{"formula": "wurtzite gallium nitride", "case": "osmium replacing gallium (OsGa), charge 0, spin 1/2, about Cs symmetry, nucleus: Ga with 4 N at 1.95 to 1.96 Å, 3.21 Å from the atom with the most spin", "xc": "hybrid DFT (HSE06)", "remark": "the isotropic part lacks core polarization", "isotropic ⁶⁹Ga hyperfine coupling a [MHz]": 74.9, "axial ⁶⁹Ga hyperfine coupling b (A∥ = a + 2b) [MHz]": 2.73}
{"formula": "monoclinic gallium(III) oxide", "case": "niobium replacing gallium (NbGa), charge +1, spin 1/2, on the Ga site with 6 O at a mean 2.00 Å, about Cs symmetry, nucleus: Ga with 4 O at 1.82 to 1.90 Å, 3.38 Å from the atom with the most spin", "xc": "r²SCAN on HSE06 geometries", "remark": "the isotropic part lacks core polarization; in a test radical the isotropic part was over 25% off the all-electron value", "isotropic ⁶⁹Ga hyperfine coupling a [MHz]": 9.89, "axial ⁶⁹Ga hyperfine coupling b (A∥ = a + 2b) [MHz]": 0.54}
{"formula": "zinc-blende GaP", "sg": "F-43m", "case": "Cr on Ga's site, charge 0, spin 3/2, about C3v symmetry, nucleus: Ga with 4 P at 2.35 to 2.36 Å, 3.81 Å from the atom with the most spin, mean of 3 alike", "xc": "r²SCAN on HSE06 geometries", "remark": "the isotropic part lacks core polarization; in a test radical the isotropic part was over 25% off the all-electron value", "isotropic ⁶⁹Ga hyperfine coupling a [MHz]": 13.2, "axial ⁶⁹Ga hyperfine coupling b (A∥ = a + 2b) [MHz]": 0.24}
{"formula": "zinc-blende gallium arsenide", "case": "gallium-gallium pair (GaAs–GaAs), charge 0, spin 1, about Cs symmetry, nucleus: Ga with 3 As at 2.44 to 2.52 Å and 1 Ga at 2.56 Å, 2.56 Å from the atom with the most spin, mean of 2 alike", "xc": "hybrid DFT (HSE06)", "remark": "the ground state is unsure; the isotropic part lacks core polarization", "isotropic ⁶⁹Ga hyperfine coupling a [MHz]": 21.0, "axial ⁶⁹Ga hyperfine coupling b (A∥ = a + 2b) [MHz]": 4.02}
{"formula": "InGaZnO4 (indium gallium zinc oxide)", "sg": "P2/m", "case": "Tc substitutional on Ga, Ga and Zn ordered in rows, charge +1, spin 3/2, about Cs symmetry, nucleus: Ga with 4 O at 1.88 to 1.91 Å, 3.2 Å from the atom with the most spin", "xc": "hybrid DFT (HSE06)", "remark": "the isotropic part lacks core polarization", "isotropic ⁶⁹Ga hyperfine coupling a [MHz]": 31.7, "axial ⁶⁹Ga hyperfine coupling b (A∥ = a + 2b) [MHz]": 1.48}